{"compound": "Bi2RuFeO6", "space_group": "R3", "system": "neutral Li interstitial, 30-atom cell, from the pure elements", "method": "r2SCAN", "remark": "not the ground state; doubtful: it includes the strain energy of another functional's geometry", "defect formation enthalpy ΔH_f [eV]": -0.82}
{"compound": "Li3PS2Se2", "space_group": "P-421m", "system": "neutral point defect V_S, 32-atom cell, from the pure elements", "method": "MACE-MPA-0 (machine-learned potential)", "defect formation enthalpy ΔH_f [eV]": 1.13}
{"compound": "half-Heusler ZrCoSb", "space_group": "F-43m", "system": "neutral Co-on-Sb antisite, 24-atom cell, from the pure elements", "method": "PBEsol", "defect formation enthalpy ΔH_f [eV]": 4.56}
{"compound": "ordered Sn0.5Si0.5C", "space_group": "P3m1", "system": "neutral point defect Sn_Si (site 3 of 3), 36-atom cell, from the pure elements", "method": "rSCAN", "remark": "doubtful: it includes the strain energy of another functional's geometry", "defect formation enthalpy ΔH_f [eV]": 1.41}
{"compound": "osbornite (TiN)", "system": "neutral point defect N_i, 32-atom cell, N-rich", "method": "LAK", "remark": "doubtful: it includes the strain energy of another functional's geometry", "defect formation enthalpy ΔH_f [eV]": 5.18}
{"compound": "ordered Ge0.2Si0.8", "space_group": "R3m", "system": "neutral point defect V_Si (site 1 of 8), 40-atom cell, Si-rich", "method": "LDA", "remark": "doubtful: it includes the strain energy of another functional's geometry", "defect formation enthalpy ΔH_f [eV]": 3.17}
{"compound": "Ti2GeSiO8", "space_group": "C2", "system": "neutral point defect V_O (site 1 of 4), 24-atom cell, from the pure elements", "method": "MACE-MPA-0 (machine-learned potential)", "defect formation enthalpy ΔH_f [eV]": 4.25}
{"compound": "Hf3Ni2Si3", "space_group": "Cmcm", "system": "neutral Hf interstitial, 48-atom cell, from the pure elements", "method": "r²SCAN+rVV10", "remark": "doubtful: it includes the strain energy of another functional's geometry", "defect formation enthalpy ΔH_f [eV]": 5.38}
{"compound": "WC", "space_group": "R3m", "system": "neutral point defect V_W (site 1 of 2), 28-atom cell, C-rich", "method": "LDA", "remark": "doubtful: it includes the strain energy of another functional's geometry", "defect formation enthalpy ΔH_f [eV]": 4.49}
{"compound": "WSn3S8", "space_group": "R-3m", "system": "neutral point defect H_i, 24-atom cell, from the pure elements", "method": "PET-MAD-S 1.6 (machine-learned potential)", "defect formation enthalpy ΔH_f [eV]": 0.21}
{"compound": "TaNbRu6", "space_group": "C2/m", "system": "neutral Ru vacancy (next to 1 Nb, 8 Ru and 3 Ta), 32-atom cell, from the pure elements", "method": "PBE", "remark": "doubtful: it includes the strain energy of another functional's geometry", "defect formation enthalpy ΔH_f [eV]": 2.20}
{"compound": "Pt7Au", "space_group": "Fm-3m", "system": "neutral point defect V_Au, 32-atom cell, Au-rich", "method": "PET-OMat-S (machine-learned potential)", "defect formation enthalpy ΔH_f [eV]": 0.30}
{"compound": "PtGe2", "space_group": "Pnnm", "system": "neutral point defect Pt_Ge, 24-atom cell, Pt-rich", "method": "LAK", "remark": "doubtful: it includes the strain energy of another functional's geometry", "defect formation enthalpy ΔH_f [eV]": 0.10}
{"compound": "Y3Hf3CoHg2", "space_group": "Amm2", "system": "neutral point defect Co_Hg, 27-atom cell, from the pure elements", "method": "r2SCAN", "remark": "doubtful: it includes the strain energy of another functional's geometry", "defect formation enthalpy ΔH_f [eV]": 0.78}
{"compound": "ZnSnAsSb", "space_group": "R3m", "system": "neutral point defect V_Sb, 28-atom cell, from the pure elements", "method": "PBE", "remark": "doubtful: it includes the strain energy of another functional's geometry", "defect formation enthalpy ΔH_f [eV]": 0.68}
{"compound": "WO3", "space_group": "Pm-3m", "system": "neutral O vacancy, 32-atom cell, W-rich", "method": "PBEsol", "remark": "doubtful", "defect formation enthalpy ΔH_f [eV]": 0.61}
{"compound": "Ga2AlP2As", "space_group": "P3m1", "system": "neutral point defect V_Ga (next to 4 P), 24-atom cell, from the pure elements", "method": "PBE", "remark": "doubtful: it includes the strain energy of another functional's geometry", "defect formation enthalpy ΔH_f [eV]": 3.78}
{"compound": "Al5PSbAs3", "space_group": "P1", "system": "neutral point defect V_As (site 1 of 3), 30-atom cell, from the pure elements", "method": "LDA", "remark": "doubtful: it includes the strain energy of another functional's geometry", "defect formation enthalpy ΔH_f [eV]": 4.19}
{"compound": "TeSe5", "space_group": "P1", "system": "neutral point defect V_Se (site 2 of 5), 30-atom cell, Se-rich", "method": "PBEsol", "defect formation enthalpy ΔH_f [eV]": 1.15}
{"compound": "InGaZnO4", "space_group": "R3m", "system": "neutral point defect Zn_Ga, 28-atom cell, from the pure elements", "method": "PBEsol", "remark": "doubtful: it includes the strain energy of another functional's geometry", "defect formation enthalpy ΔH_f [eV]": 2.56}
{"compound": "Hf2Ta3NbN6", "space_group": "P-6m2", "system": "neutral point defect Nb_Hf, 48-atom cell, from the pure elements", "method": "PET-OMat-S (machine-learned potential)", "defect formation enthalpy ΔH_f [eV]": 1.32}
{"compound": "MgY2Ge2", "space_group": "P4/mbm", "system": "neutral Mg vacancy, 30-atom cell, from the pure elements", "method": "PBE", "remark": "doubtful: it includes the strain energy of another functional's geometry", "defect formation enthalpy ΔH_f [eV]": 1.73}
{"compound": "C15 CaNi2", "space_group": "Fd-3m", "system": "neutral point defect V_Ni, 24-atom cell, Ca-rich", "method": "PBEsol", "defect formation enthalpy ΔH_f [eV]": 1.19}
{"compound": "spinel Zn2SnO4", "space_group": "Fd-3m", "system": "neutral Zn vacancy, 28-atom cell, from the pure elements", "method": "PBEsol", "defect formation enthalpy ΔH_f [eV]": 5.65}